Computed values

When ordered Cd0.75Hg0.25Se0.5Te0.5 [Amm2] is calculated with PET-OMat-S (machine-learned potential), the volume is 33.2 Å3/atom.